First-principles data

rev-vdW-DF2 gives Cl adsorbed as a single atom on CoSi(100) with Co/Si termination and 3.4 CH2CHCH2 units per nm² preadsorbed (cell cross-section 1.17 nm^2) a minimum adsorbate–surface Cl–Co distance of 2.24 Å.